Computed values

- non-crystalline InGaZnO4 formed by cooling at 270 kelvin per picosecond, In atom (with a share of the trapped electrons; neighbours O at 2.17, 2.24, 2.25 and 2.55 Å; nearest metal In at 2.86 Å; 0.99 Å from the defect) at an O vacancy (charge 0; the missing O was bonded to 2 In and 1 Ga; nearest metals In at 1.0 Å, In at 2.2 Å, Ga at 2.9 Å, Ga at 3.4 Å and Zn at 3.7 Å): r²SCAN (remark: not checked against measurements; a learned potential made the glass; the structure isn't a minimum in HSE06; with the core hole its sign may differ) initial-state chemical shift of the In 1s binding energy from its mean in the defect-free film 0.42 eV, change in the atom's initial-state In 1s binding energy on introducing the defect 0.09 eV